rhombohedral Al<sub>3</sub>NO<sub>3</sub> (space group R-3m) (+2% [0001] uniaxial strain, lateral dimensions fixed) was studied in AM05, where its theoretical electronic band gap equals 4.03 eV.

monoclinic ZnWO<sub>4</sub> (space group P2/c) was studied in HSE06@PBE, where its theoretical electronic band gap equals 4.64 eV.

Within PBEsol, cubic GeCoSi (space group F-43m) is found to have a theoretical electronic band gap of 0.00 eV.

Within WC, tetragonal Pb<sub>2</sub>TiSnO<sub>6</sub> (space group P4/mmm) is found to have a theoretical electronic band gap of 1.84 eV.

When Mg0.5Zn0.5O (alloy) is measured, the band gap is 4.5 eV (film, metastable solid solution). Within PBE+D3, rhombohedral ordered Mg<sub>0.5</sub>Zn<sub>0.5</sub>O (space group R-3m) (+0.8% (0001) biaxial strain) is found to have a theoretical electronic band gap of 2.34 eV.

Within PBE, orthorhombic Ti<sub>3</sub>Co<sub>2</sub>Ni<sub>2</sub>Si<sub>5</sub> (space group Pmm2) (+3% (001) biaxial strain) is found to have a theoretical electronic band gap of 0.00 eV.

Within HSE06@PBE, ReNCl4 (space group I4) is found to have a theoretical electronic band gap of 2.06 eV.

Within PBE, trigonal MgCd<sub>2</sub>O<sub>3</sub> (space group P-3m1) is found to have a theoretical electronic band gap of 0.55 eV.